Calculated properties

According to B2GP-PLYP-D3(BJ)//ωB97X-D3(BJ), the gas-phase dissociative electron attachment e⁻ + PH2(NHMe) → PH2⁻ + NHMe (remark: not checked against measurements) has a thermochemical reaction threshold ΔE(0 K) of 1.89 eV.

According to ωB97M-V//ωB97X-D3(BJ), the gas-phase dissociative electron attachment e⁻ + SnF4(PMe3) → SnF4⁻ + PMe3 (remark: not checked against measurements) has a thermochemical reaction threshold ΔE(0 K) of -1.09 eV.

According to ωB97M-V//ωB97X-D3(BJ), the gas-phase ion-pair formation e⁻ + MgEtCl → MgCl⁻ + C2H5⁺ + e⁻ (remark: not checked against measurements) has a thermochemical reaction threshold ΔE(0 K) of 8.86 eV.

According to CCSD(T)//ωB97X-D3(BJ), the gas-phase DEA pathway from Al(NH2)3 to the fragment anion NH2⁻ and its neutral counterpart Al(NH2)2 (remark: not checked against measurements) has a thermochemical reaction threshold ΔE(0 K) of 3.88 eV.

At the ωB97M-V//ωB97X-D3(BJ) level, the gas-phase ion-pair dissociation e⁻ + MoCl2Br2 → MoCl2Br⁺ + Br⁻ + e⁻ (remark: not checked against measurements) shows a thermochemical reaction threshold ΔE(0 K) of 8.40 eV.

According to r2SCAN-D4//ωB97X-D3(BJ), the gas-phase dissociative ionization e⁻ + CoCp(CO)(NH3) → CoCp(NH3) + CO⁺ + 2 e⁻ (remark: not checked against measurements; the double hybrid and the other functionals disagree; a ground state's spin is unsure) has a thermochemical reaction threshold ΔE(0 K) of 15.49 eV.

According to r2SCAN-D4//ωB97X-D3(BJ), the appearance of H⁺ from gaseous SeHBr under electron impact (co-products: SeBr + 2 e⁻) (remark: not checked against measurements) has a thermochemical reaction threshold ΔE(0 K) of 16.51 eV.

At the CCSD(T)//ωB97X-D3(BJ) level, the reaction In(NH3)(g) + e⁻ → In(g) + NH3⁺(g) + 2e⁻ (remark: not checked against measurements) shows a thermochemical reaction threshold ΔE(0 K) of 10.37 eV.

At the r2SCAN-D4//ωB97X-D3(BJ) level, the CO⁺ + ScCl3 + 2e⁻ fragmentation channel of gas-phase ScCl3(CO) under electron impact (remark: not checked against measurements) shows a thermochemical reaction threshold ΔE(0 K) of 14.54 eV.

At the PBE0-D3(BJ)//ωB97X-D3(BJ) level, the gas-phase dissociative electron attachment e⁻ + GeHEt → GeEt + H⁻ (remark: not checked against measurements) shows a thermochemical reaction threshold ΔE(0 K) of 2.21 eV.

According to B2GP-PLYP-D3(BJ)//ωB97X-D3(BJ), dissociative electron attachment to gas-phase GaF2(NH2) producing GaF2⁻ and NH2 (remark: not checked against measurements) has a thermochemical reaction threshold ΔE(0 K) of 0.88 eV.

At the PBE0-D3(BJ)//ωB97X-D3(BJ) level, the gas-phase dissociative electron attachment e⁻ + VF4 → VF3 + F⁻ (remark: not checked against measurements; a structure keeps a stray imaginary mode) shows a thermochemical reaction threshold ΔE(0 K) of 1.33 eV.